Calculated properties

According to r2SCAN, MgAl2SiO6 (Cmcm) has a density of 3.60 g/cm³ and a cohesive energy of 6.24 eV/atom.
At the r2SCAN level, Si3N4 (Imma) shows a shear modulus of 251 GPa and a Young's modulus of 593 GPa. In the lab, Si3N4 (P63/m) shows a Young's modulus of 320 GPa (ceramic, 298 K, hot-pressed, density 3.12 g/cm3). In the lab, Si3N4 (phase not stated) shows a shear modulus of 119.1 GPa (ceramic, 298 K, hot-pressed).
At the r2SCAN level, the (20-21) face of hexagonal YMgCu4 (P6_3mc, No. 186) shows a surface energy of 1.4 J/m2.
At the r2SCAN+U level, monoclinic NaFe5O8 (Cm, No. 8) shows a density of 4.61 g/cm³ and an energy above competing phases of 33 meV/atom.